Calculated properties

| Crystal | Case | Functional | Remark | Result |
|---|---|---|---|---|
| O-site N dopant in low-density a-InGaZnO4 (4.75 g/cc) | at the oxygen site bound to gallium at 1.83 and 1.85 Å and to zinc at 1.90 Å before defect formation | HSE06 (relaxed in HSE06) | a learned potential made the glass; not checked against measurements, and a related check on crystals missed; the RPA puts such levels lower in energy; one site in one model; includes a lasting rearrangement of the glass | (+/−) transition level below the conduction band 0.92 eV |
| SiOCH, modeled as methylated amorphous SiO2 with 2.8 Si-CH3 and 1.4 OH per nm² | inhibitor layer of 1,2,4-triazole (bound by triazole + OH* → C2H2N3* + H2O), 1.45 nm² surface unit cell | rev-vdW-DF2//r2SCAN+rVV10 | r2SCAN+rVV10 missed its lab check on layers' densities and losses; another form might fill its gaps; one patch of a glass that a learned potential made; the slab may have a lower form; this layer may not form | reaction energy per added molecule from 0 to 0.7 per nm² 0.34 eV; reaction energy per added molecule from 0.7 to 1.4 per nm² 1.57 eV |